First-principles data

At the RPBE//rev-vdW-DF2 level, surface-bound Ru(CH₂C(CH)CH₂) on ruthenium (10-11) (remark: the same calculation in rev-vdW-DF2 missed its lab check) shows a formation energy with Ru(s), CH₄(g) and H₂(g) as reference states of 4.86 eV.
According to r²SCAN+rVV10//rev-vdW-DF2, RhCl adsorbed on the Rh(111) surface (remark: the same calculation in rev-vdW-DF2 missed its lab check; the slab's lower magnetic state isn't used) has a formation energy with Rh(s), HCl(g) and H₂(g) as reference states of 0.11 eV.
At the RPBE//rev-vdW-DF2 level, SiCl* on Si-terminated t-MoSi₂(112) (remark: the same calculation in rev-vdW-DF2 missed its lab check; the surface itself rearranges) shows a formation energy E_f with respect to gaseous SiH₄, HCl and H₂ of -0.62 eV.
At the DFT (r2SCAN) level, a neutral Ta vacancy in TaN (P-6m2) (remark: not checked against measurements) shows a formation energy relative to bulk Ta of 3.66 eV.
At the RPBE//rev-vdW-DF2 level, CH2CHC adsorbed on Al-terminated Al3Ti(110) (remark: the same calculation in rev-vdW-DF2 missed its lab check) shows a formation energy w.r.t. CH₄(g) + H₂(g) of 4.29 eV.
At the hybrid DFT (HSE06) level, nitrogen substituting for oxygen in amorphous InGaZnO₄ generated with a cooling rate of 3 K/ps (O site originally coordinated by Ga (1.82 Å), Zn (1.91 Å) and In (2.07 Å), EF at the CBM, referenced to ½N₂ and ½O₂) (remark: a learned potential made the glass; not checked against measurements, and a related check on crystals missed; a single hole may be bound too weakly; one site in one model) shows a formation energy at charge 0 of 4.35 eV.
According to r²SCAN+rVV10//rev-vdW-DF2, CH₃CH₂CH₂/C49-TiSi₂(021) (Si-terminated, a < c < b) (remark: the same calculation in rev-vdW-DF2 missed its lab check) has a formation energy w.r.t. CH₄(g) + H₂(g) of 1.05 eV.
At the r²SCAN+rVV10//rev-vdW-DF2 level, [AlI(N(CH₃)₂)3] adsorbed on Al₃Ta(110) terminated by a layer of Al atoms (remark: the same calculation in rev-vdW-DF2 missed its lab check) shows an energy of formation from Al(s), CH₄(g), NH₃(g), HI(g) and H₂(g) of 1.36 eV.
At the rev-vdW-DF2 level, Al/Co-terminated CoAl(110) with adsorbed B2 (remark: this method missed its lab check; the surface itself rearranges) shows a formation energy w.r.t. BH₃(g) + H₂(g) of -1.08 eV.
According to RPBE//rev-vdW-DF2, O(ads) on Mo(110) predosed with O to 8.0 atoms per nm² (cell cross-section 1.12 nm^2) (remark: the same calculation in rev-vdW-DF2 missed its lab check on clean surfaces) has a formation energy w.r.t. H₂O(g) + H₂(g) of -0.86 eV and a change in adsorbate binding energy from the clean surface (positive = weakened, negative = strengthened) of 0.55 eV.
According to RPBE//rev-vdW-DF2, Co(iPr-dad) adsorbed on Co/Si-terminated CoSi(100) (iPr-dad: 1,4-diisopropyl-1,4-diazabutadiene) (remark: the same calculation in rev-vdW-DF2 missed its lab check) has a ΔEf [Co(s), CH₄(g), NH₃(g), H₂(g) reference] of 9.22 eV.
According to HISS, a single F-for-O substitution in an amorphous oxide with cation composition In:Ga:Zn = 1:3:2 (O site, original bond lengths 1.89 Å (Ga) and 1.99, 1.99, 2.00 Å (Zn), Fermi energy at the CBM, relative to ½F₂ and ½O₂) (remark: a learned potential made the glass; not checked against measurements; one site in one model; the ion has left its site, so it's more like an interstitial near a neutral vacancy; includes a lasting rearrangement of the glass) has a formation energy at charge -1 of 0.56 eV.